With r2SCAN + spin-orbit coupling, we obtain for Zr3As2 (space group Pnma) (r2SCAN structure, axes b < c < a) a ballistic conductance per area (across the (001) plane) of 0.248 ×10¹⁵ S/m², a ballistic conductance per area (across the (100) plane) of 0.220 ×10¹⁵ S/m², a ballistic conductance per area (across the (010) plane) of 0.198 ×10¹⁵ S/m², a ballistic conductance per area (across the (110) plane) of 0.201 ×10¹⁵ S/m², a ballistic conductance per area (across the (101) plane) of 0.246 ×10¹⁵ S/m² and a ballistic conductance per area (across the (011) plane) of 0.209 ×10¹⁵ S/m².

Calculations on barium-doped ZrO2 in the polar Pca2_1 phase, Ba on 3.12% of cation sites with compensating V_O on 1.56% of O sites (Zr31BaO63 SQS (one configuration), (001) film strained biaxially by +1%, collective polarization reversal with role reversal of polar and spacer layers) with r2SCAN+rVV10 yield a volume per cation site (at the transition state) of 35.08 Å³ and a calculated band gap (at the transition state) of 4.05 eV.

With r2SCAN, we obtain for an In atom (bonded to 6 O; to 5 O without the defect; 3.69 Å from the defect) at interstitial H (charge +1; as a hydroxyl; nearest metals Zn at 2.4 Å, In at 2.6 Å, Zn at 2.6 Å, Ga at 2.7 Å and In at 2.8 Å) in amorphous mixed oxide of indium, gallium and zinc in the atomic proportions 2:1:1 (remark: such values missed their lab check, which had only other elements; a learned potential made the glass; includes a lasting rearrangement of the glass) a quadrupole coupling C_Q of ¹¹⁵In of 216 MHz and a field-gradient asymmetry η of 0.79.

With scalar-relativistic r2SCAN, we obtain for a single gas-phase pair of neutral Mg and Xe atoms (energetically lowest electronic state obtained) a highest occupied orbital energy (1.1 Å apart) of -3.01 eV, a highest occupied orbital energy (1.2 Å apart) of -3.08 eV, a highest occupied orbital energy (1.3 Å apart) of -3.17 eV, a highest occupied orbital energy (1.4 Å apart) of -3.24 eV, a highest occupied orbital energy (1.5 Å apart) of -3.29 eV and a highest occupied orbital energy (1.6 Å apart) of -3.31 eV.

Calculations on the gas-phase reaction cyclo[CH2CH2CH2CH2CH2CH2CH2CH2] → cyclo[CH2CH2CH2CH2CH2CH2CH2CH] + H with r2SCAN-D4//PBE0-D3(BJ) yield a reaction enthalpy at 298 K of 366.5 kJ/mol.

Calculations on a Ga atom (with a share of the trapped electrons; neighbours O at 1.86, 1.90, 2.01 and 2.18 Å; nearest metal In at 2.65 Å; 1.58 Å from the defect) at an O vacancy (charge 0; the missing O was bonded to 1 In and 3 Ga; nearest metals In at 1.5 Å, Ga at 1.6 Å, Ga at 2.7 Å, Ga at 2.7 Å and Ga at 3.1 Å) in amorphous In-Ga-O with In:Ga = 1:1 with LAK ΔSCF on r2SCAN geometries (remark: not checked against measurements; a learned potential made the glass; includes a lasting rearrangement of the glass) yield a core-level Ga 2p binding-energy shift (relative to its element's mean in the defect-free film) of -0.37 eV.

Calculations on gaseous GeMe2Et (name: ethyldimethylgermanium) with ωB97X-D3(BJ) yield a shortest Ge-C distance (center to ligand) of 1.965 Å, a longest Ge-C distance (center to ligand) of 1.970 Å and a C-Ge-C angle of 109 degrees.

Calculations on an isolated pair of neutral Sc and Pb atoms (lowest electronic state found, positive if the Pb end is positive) with scalar-relativistic r2SCAN yield a dipole moment (0.3 Å apart) of 2.61 D, a dipole moment (0.35 Å apart) of 2.87 D, a dipole moment (0.4 Å apart) of -0.62 D, a dipole moment (0.45 Å apart) of 2.39 D, a dipole moment (0.5 Å apart) of -2.07 D and a dipole moment (0.6 Å apart) of -4.40 D.